Computed values

TiNiGa [P-62m], +1% equibiaxial strain in (10-10) by TASK -> density of states within about 0.2 eV of the Fermi level 0.528 states/eV per atom
TiTaCo2Si2 [Amm2], -2.4% equibiaxial strain in (010) by DFT-r2SCAN -> density of states within about 0.2 eV of the Fermi level 0.704 states/eV per atom, energy relative to the unstrained cell 5.892 meV/atom, mean in-plane stress, positive in tension -3.002 GPa
AlZr [P4/nmm], at the lattice parameters of MgZr by DFT-r2SCAN (remark: doubtful: two programs disagree under PBEsol) -> density of states within about 0.2 eV of the Fermi level 0.768 states/eV per atom, Drude plasma energy (mean over directions) 3.512 eV, Drude plasma energy (in the basal plane) 4.146 eV, Drude plasma energy (along c) 1.620 eV, resistivity times mean free path, ρλ (mean over directions) 17.16 10⁻¹⁶ Ω m², resistivity times mean free path, ρλ (along c) 59.58 10⁻¹⁶ Ω m²
CdCuOS [P4/nmm], +1.5% equibiaxial strain in (100) by DFT (LDA) -> density of states within about 0.2 eV of the Fermi level 0.273 states/eV per atom
Au2B [P6_3/mmc], at the lattice parameters of Pt2B by DFT-HSE06 -> density of states within about 0.2 eV of the Fermi level 0.253 states/eV per atom
Pt2CdCu [P4/mmm] by MN15-L -> density of states within about 0.2 eV of the Fermi level 0.358 states/eV per atom, mean Fermi velocity 8.264 10⁵ m/s
Sn7Si [R3m], +0.75% equibiaxial strain in (11-20) by optB88-vdW -> density of states within about 0.2 eV of the Fermi level 0.087 states/eV per atom
Ag2Al3 [I4/mmm] by optB88-vdW -> density of states within about 0.2 eV of the Fermi level 0.261 states/eV per atom